crystal, method, remark, "interlayer mass-transport rate per path, exchange mechanism, downward, at 25 °C [s⁻¹]", "interlayer mass-transport rate per path, exchange mechanism, downward, at 100 °C [s⁻¹]", "interlayer mass-transport rate per path, exchange mechanism, downward, at 250 °C [s⁻¹]", "interlayer mass-transport rate per path, exchange mechanism, downward, at 400 °C [s⁻¹]"
isolated Ti adatom on Cu(111) at an A step (square microfacet), transition-state theory on r2SCAN+rVV10, "this method missed its lab check on barriers; the adatom is metastable, as it's lower once it enters or rearranges the surface; the prefactor is assumed, and may be tenfold off", 2100, 120000, 1.3e+07, 1.7e+08